First-principles data

compound	space group	system	method	substitutional energy [eV]
matlockite-type gadolinium oxychloride	-	substitutional Br impurity at the Cl site, 1 in 8	r²SCAN	0.59
Li2MgGeTe4	I-4	Br substituting for Te, 1 in 16	PBEsol	-0.78